Simulation summary

B2GP-PLYP-D3(BJ)//ωB97X-D3(BJ) run on dissociative ionization of gaseous Mo(CO)(PH3) to Mo(PH3)⁺ + CO + 2e⁻ by electron impact (remark: not checked against measurements; a ground state's spin is unsure; the neutral has a lower form) finished: minimum energy thermochemically required for the reaction at 0 K = 7.16 eV
B2GP-PLYP-D3(BJ)//ωB97X-D3(BJ) run on gas-phase dissociative ionization e⁻ + (SiMeCl2)2 → CH3SiCl2SiCl2 + CH3⁺ + 2 e⁻, parent molecule: 1,1,2,2-tetrachloro-1,2-dimethyldisilane (remark: not checked against measurements) finished: minimum energy thermochemically required for the reaction at 0 K = 13.52 eV
B2GP-PLYP-D3(BJ)//ωB97X-D3(BJ) run on gas-phase dissociative electron attachment e⁻ + ZnMe2(PMe3) → ZnMe(PMe3)⁻ (as loosely held pieces) + CH3 (remark: not checked against measurements) finished: minimum energy thermochemically required for the reaction at 0 K = 2.40 eV
ωB97M-V//ωB97X-D3(BJ) run on gas-phase dissociative ionization e⁻ + Ru(C4H6)(CO)3 → Ru(CO)3 + 1,3-C4H6⁺ + 2 e⁻, ligand: butadiene (remark: not checked against measurements) finished: minimum energy thermochemically required for the reaction at 0 K = 11.53 eV
PBE0-D3(BJ)//ωB97X-D3(BJ) run on gas-phase dissociative electron attachment e⁻ + GeMe2(OMe)2 → GeMe2(OMe) + OCH3⁻ (remark: not checked against measurements) finished: minimum energy thermochemically required for the reaction at 0 K = 2.44 eV
B2GP-PLYP-D3(BJ)//ωB97X-D3(BJ) run on the gas-phase ion-pair formation e⁻ + Co(SiCl3)(CO)3 → Co(SiCl3)(CO)2⁻ + CO⁺ + e⁻ (remark: not checked against measurements; the double hybrid and the other functionals disagree; spin-contaminated) finished: minimum energy thermochemically required for the reaction at 0 K = 14.59 eV
r2SCAN-D4//ωB97X-D3(BJ) run on gas-phase ion-pair formation e⁻ + OPh → Ph⁺ + O⁻ + e⁻, parent molecule: phenoxyl radical (remark: not checked against measurements) finished: minimum energy thermochemically required for the reaction at 0 K = 12.22 eV
PBE0-D3(BJ)//ωB97X-D3(BJ) run on gas-phase dissociative ionization e⁻ + tBuSH → tBu + SH⁺ + 2 e⁻, parent molecule: tert-butanethiol (remark: not checked against measurements) finished: minimum energy thermochemically required for the reaction at 0 K = 13.25 eV